| Crystal | Symmetry | Case | Functional | Remark | Result |
|---|---|---|---|---|---|
| (110) Al₄PtCa surface | Cmcm, orthorhombic | film 12.1 angstroms in thickness | HISS | doubtful: it includes the strain energy of another functional's geometry | surface energy 1.36 J/m² |
| HfPbTl₂S₄ | C2/c, monoclinic | neutral Pb-on-Tl antisite, 32-atom cell, μ_i = μ_i(pure element) | PBEsol | - | formation energy 0.91 eV |
| (010) ordered K₀.₆Na₀.₄I surface | Immm, orthorhombic | film 10.3 angstroms in thickness | HSE06 | - | mean distance to the nearest neighbour 3.355 Å; distance between the film's outermost nuclei 7.194 Å; shortest distance between two atoms 3.176 Å |
| Ga₃P₂As | Cc, monoclinic | neutral As-on-P antisite (site 1 of 2), calculated in a cell of 36 atoms | HSE06 | - | calculated widest gap near the Fermi level 2.114 eV; calculated gap between filled and empty levels 2.114 eV |
| Ta₂HfV₂C₅ | R3m, rhombohedral | B dopant on a C site (next to 3 Hf and 3 Ta), sublattice concentration 1/20 | r²SCAN | - | lattice constant a 3.116 Å; lattice constant c 37.69 Å; mean distance from the doped site to its 6 nearest neighbours 2.267 Å; change in volume per atom 0.507 % |
| Zn₂PBr | I-42d, tetragonal | neutral Br-site vacancy, 32-atom cell, μ_i = μ_i(pure element) | r2SCAN+rVV10 | - | formation energy 4.23 eV |
| CuRhTi | Cmcm, orthorhombic | - | r²SCAN | - | density 8.342 g/cm³; mean distance to the nearest neighbour 2.517 Å; lattice constant a 4.213 Å; lattice constant b 8.306 Å; lattice constant c 4.876 Å; mean distance from Cu to its 12 nearest neighbours 2.722 Å |
| Nb₃N₂ | R-3c, rhombohedral | neutral N-site vacancy, calculated in a cell of 40 atoms | OFR2 | - | density of states within about 0.4 eV of the Fermi level 0.453 states/eV per atom |
| (001) pyroxene ZnCaGe₂O₆ surface | - | film 10.5 angstroms in thickness | HISS | - | electron affinity 2.71 eV |
| (100) CuSr₂Ge₂O₇ surface | P-42₁m, tetragonal | film 8.3 angstroms in thickness | PBEsol | - | electron affinity 4.08 eV |
| AlVSc₂O₆ | R3, rhombohedral | Sn dopant on a vanadium site, sublattice concentration 1/4 | r2SCAN+rVV10 | - | net spin moment of the cell 7 μB; largest spin moment on one atom 1.787 μB |
| epsilon-indium monoselenide | P-6m2, hexagonal | Zr dopant on an In site (site 1 of 2), sublattice concentration 1/16 | r2SCAN+D3(BJ) | doubtful: the moment doesn't fit the electron count, so bands are partly filled on this k-mesh | net spin moment of the cell 0.778 μB; largest spin moment on one atom 0.358 μB |
| In5N2As3 | Cm | Si substituting for N, 1 in 6 | WC | doubtful: it includes the strain energy of another functional's geometry | substitution energy 0.93 eV |
| Ag₃Pt₂Sc₃ | P-62m, hexagonal | - | r2SCAN-L | - | formation energy -0.70 eV per atom |
| Sn₄ZnCu₃Sr₂ | C222, orthorhombic | - | r²SCAN | - | density of states within about 0.4 eV of the Fermi level 0.332 states/eV per atom |
| niobium diselenide | P6₃/mmc, hexagonal | Br dopant on a Se site (site 2 of 2), sublattice concentration 1/32 | HSE12s | doubtful: the cells may differ in a second way, such as a distortion that only some of them made, so their differences needn't come from the stated change | density of states within about 0.4 eV of the Fermi level 0.459 states/eV per atom |
| WZr₃N₆ | Cmc2₁, orthorhombic | vanadium dopant on a W site, sublattice concentration 1/4 | r2SCAN+SOC | doubtful: it includes the strain energy of another functional's geometry | substitution energy 0.23 eV |
| bcc chromium metal | - | Lu at a substitutional site, sublattice concentration 1/32 | HSE06 | - | density of states within about 0.4 eV of the Fermi level 0.419 states/eV per atom |
| Zn₂CdS₂Se | P6₃mc, hexagonal | neutral S-site vacancy (next to 4 Zn), calculated in a cell of 48 atoms | HSE06 | - | calculated widest gap near the Fermi level 1.974 eV; calculated gap between filled and empty levels 1.974 eV |
| (100) Co₄Ir₅ surface | I4/mmm, tetragonal | film 7.8 angstroms in thickness | SOGGA | not the ground state | density of states within about 0.2 eV of the Fermi level 1.491 states/eV per atom; spin polarisation near the Fermi level -5.29 %; largest spin moment on one atom 1.860 μB |
| TaW3S4Se4 | Cm | - | r2SCAN+D3(BJ) | - | density of states within about 0.4 eV of the Fermi level 0.253 states/eV per atom |
| TaMo4S10 | Cm | sheet, 2 layers | HSE06+D3(BJ) | - | calculated band gap 0.00 eV |
| MoScMgO₄ | Imma, orthorhombic | Ta dopant on a Mo site, doped with 12.5% tantalum | r²SCAN | doubtful: the cells may differ in a second way, such as a distortion that only some of them made, so their differences needn't come from the stated change | density of states within about 0.4 eV of the Fermi level 0.343 states/eV per atom |
| Al5P2As2Sb | R3m | - | HSE06 | - | formation energy -0.55 eV per atom |